Computed values

## ordered PbSi₁.₂₅Ge₀.₇₅ (P3m1)
PBE results
volume per atom: 28.0 Å³ per atom

## molybdenite (MoS₂) (P6₃/mmc), S-site P, 1-in-16 doping, with +0.75% equibiaxial strain parallel to (0001)
vdW-DF-cx results
remark: doubtful: it includes the strain energy of another functional's geometry
substitution energy E_sub: 1.78 eV

## Hf1 N6 Ti5 (P2/m), neutral Ti vacancy defect (site 3 of 3), 24 atoms per supercell
LAK results
DOS near E_F (about ±0.4 eV): 0.349 states/eV per atom

## zinc blende AlP
vdW-DF-C09 results
volume per atom: 20.9 Å³ per atom

## ordered NiGe₀.₅Si₀.₅ (P2₁/m), (001)-oriented surface, thickness t = 11.3 Å
PBEsol results
average nearest-neighbor distance: 2.287 Å
slab thickness d between the centres of the outermost atoms: 10.18 Å
separation of the closest pair of atoms: 2.251 Å

## O2 Zr1 (Ccce), Zr-site Y, 1-in-8 doping, with +2% equibiaxial strain parallel to (110)
HSE06 results
calculated largest energy gap near the Fermi level: 5.462 eV
calculated HOMO-LUMO energy gap ΔE_HL: 0.000 eV
total spin magnetic moment of the cell: 1 μ_B
highest spin magnetic moment among all atomic sites: 0.080 μ_B
observed: O2 Zr1 (phase not stated): band gap 5.8 eV (gate oxide)

## Au1 Zr2 (I4/mmm)
PBEsol results
mean Fermi speed: 4.321 10⁵ m/s

## Al2 O3 (R3m), (11-20)-oriented surface, thickness t = 10.6 Å
PBEsol results
ionisation energy: 6.75 eV

## ordered Mg₀.₅Zn₀.₅O (P3m1), Zn-site Cu (site 1 of 2), 12.5% Cu substitution
PBEsol results
total spin magnetic moment of the cell: 0.998 μ_B
highest spin magnetic moment among all atomic sites: 0.567 μ_B

## AlBAsSb (R3m), neutral As vacancy, 28-atom cell, from the pure elements
SevenNet-0 (machine-learned potential) results
remark: doubtful: it relaxed to a cell whose proportions differ from the given one's by over 8%
ΔE_f: -0.43 eV

## Bi1 Sb3 Se3 Te3 (Cm), two-dimensional structure, 2 ML
PBEsol+D3 results
calculated E_gap: 0.35 eV

## In1 Sb1, (110)-oriented film, around 9 Å in thickness
PBE results
ionisation energy: 4.57 eV

## 2H-ScCuO2 (P63/mmc), neutral O vacancy, 32-atom cell, from the pure elements
PBE results
ΔE_f: 5.26 eV

## WMo2Si6 (C222), (001) surface, 19.8 Å film
WC results
work function: 4.52 eV

## zinc-blende InP (F-43m), (110) surface, 12.6 Å film
PBEsol results
remark: doubtful: it includes the strain energy of another functional's geometry
surface energy: 0.68 J m-2
observed: surface energy 0.86 J/m² ((110) face, fracture surface energy)

## GeSb2S2Te2 (R3m)
HSE06 results
calculated min. direct gap: 0.797 eV